Computed values

1. Pnma PtGe(001)/Pmc2₁ ScAlN₂(100) [wurtzite (11-20)] interface: r2SCAN+rVV10 shortest distance across 1.86 Å, interface dipole 3.09 eV
2. I4/mcm Zr₂Si(001)/Im3̄m W(100) interface, coincidence cell 4: r2SCAN+rVV10 work of separation 5.53 J/m², shortest distance across 2.55 Å, contact potential 0.344 eV